Computed values

Compound	Space group	Method	ρ [g/cm3]	E_compound − E_competing phases [meV atom⁻¹]	Cohesive energy [eV/atom]
Tl2TeS4	C2/m, No. 12	r2SCAN+rVV10	5.99	34	3.00